Computed values

The (11-20) face of Ni-Fe compound NiFe in P-6m2, hexagonal (6.2 Å film) was studied in r2SCAN+rVV10, where its average DOS within approximately ±0.2 eV of the Fermi level equals 0.661 states/eV per atom, its spin polarisation near the Fermi level equals -59.59 % and its highest spin moment of any atom equals 3.167 μB.

γ-molybdenum monocarbide (11-20) in P-6m2, hexagonal (8.8 Å film) was studied in PBE, where its average DOS within approximately ±0.2 eV of the Fermi level equals 0.473 states/eV per atom.

The (10-10) surface of hcp Ru in P63/mmc (4.6 Å film) was studied in optB88-vdW, where its average DOS within approximately ±0.2 eV of the Fermi level equals 1.594 states/eV per atom.

Within MS2, niobium phosphide in P-6m2, hexagonal is found to have an average DOS within approximately ±0.2 eV of the Fermi level of 0.235 states/eV per atom and an average Fermi velocity of 3.369 10⁵ m/s.

Within LDA, the (100) surface of ZrTi2N3 in C2/m (19.6 Å film) is found to have an average DOS within approximately ±0.2 eV of the Fermi level of 0.378 states/eV per atom.

Within r2SCAN, C1 N2 Nb2 V1 (001) in I4/mmm, tetragonal (6.7 Å film) is found to have an average DOS within approximately ±0.2 eV of the Fermi level of 0.611 states/eV per atom.

The (110) face of HfWTe8 (hafnium tungsten telluride) in P422, tetragonal (18.7 Å film) was studied in PBE, where its average DOS within approximately ±0.2 eV of the Fermi level equals 0.339 states/eV per atom.

dhcp aluminum (0001) (11.8 Å film) was studied in LDA (remark: doubtful), where its average DOS within approximately ±0.2 eV of the Fermi level equals 0.487 states/eV per atom.